Computed values

When a single Ir adatom at a close-packed step of Ir(100) is calculated with RPBE, the energy at the step's foot relative to the terrace is -0.299 eV.
We ran RPBE on intergranular sulfur diffusion along the Σ3(111)[1-10] symmetrical tilt boundary in fcc copper (remark: the same calculation in r2SCAN missed its lab check) and found that its segregation energy from its most stable site in bulk Cu (negative if bound) is -0.01 eV.
We ran ωB97M-V//ωB97X-D3(BJ) on the gas-phase dissociation SnEtCl2⁻ → SnCl2 + C2H5⁻ (remark: not checked against measurements) and found that its dissociation energy at 0 K is 4.18 eV.
When gaseous Fe(dmp)3 (dmp: 3-dimethylaminopropyl) is calculated with PBE0-D3(BJ) (remark: a ground state's spin is unsure), the shortest Fe-C distance (centre to ligand) is 2.012 Å, the longest Fe-C distance (centre to ligand) is 2.058 Å, the shortest Fe-N distance (centre to ligand) is 2.238 Å, the longest Fe-N distance (centre to ligand) is 2.934 Å, the intrinsic atomic orbital charge on the central Fe is 1.24 e and the Bader charge on the central Fe is 1.20 e.
When a C atom (in C7H12HfNS; bonded to 3 H and N; one of 2 alike) of the adsorbed product of the step O-Hf(C5H5)(NMe2)2* + H2S → O-Hf(C5H5)(NMe2)(SH)* + HNMe2 (earlier: HfCp(NMe2)3 binds at O-H and loses NMe2 as HNMe2) on α-cristobalite SiO2(101) with 4.9 single silanols per nm² (coverage 0.61 per nm²) is calculated with r²SCAN+rVV10 (remark: the product may have lower forms), the shortest bond length C-H is 1.09 Å, the longest bond length C-H is 1.10 Å, the bond length C-N is 1.45 Å and the height above the adsorbate-free surface's top heavy atom is 2.9 Å.
We ran B2GP-PLYP-D3(BJ)//ωB97X-D3(BJ) on I⁻ formation from gaseous IrI2 by electron-induced ion-pair dissociation, leaving IrI⁺ (remark: not checked against measurements) and found that its thermochemical threshold energy at 0 K is 8.40 eV.
We ran transition-state theory on optB88-vdW//r²SCAN+rVV10 on the reaction Ru(EtCp)2 → C14H17Ru* + H* (by C-H scission; Ru(EtCp)2 = bis(ethylcyclopentadienyl)ruthenium) at a full inhibitor layer of butanethiol (bound by BuSH → C4H9S* + ½ H2; 5.9 per nm²), less one molecule per cell, on bare Mo(110) (1.54 nm² cell, gas at 10 Pa) (remark: not checked against measurements; an unconfirmed saddle; assumes that the H is carried off; the inhibitors move aside, over an unknown barrier; with estimated vibrations) and found that its log10 of the net rate per site in s⁻¹, ignoring competing reactions (150 °C) is -9.5, its log10 of the net rate per site in s⁻¹, ignoring competing reactions (250 °C) is -8.0 and its log10 of the net rate per site in s⁻¹, ignoring competing reactions (350 °C) is -6.9.
When non-polar orthorhombic (Pbcn) HfO2 (clamped to the polar phase's (001) plane at -2% biaxial strain, in its own lowest orientation) is calculated with DFT-PBEsol (remark: not checked against measurements), the shortest edge of the pseudocubic cell is 4.917 Å, the middle edge of the pseudocubic cell is 5.124 Å and the longest edge of the pseudocubic cell is 5.734 Å.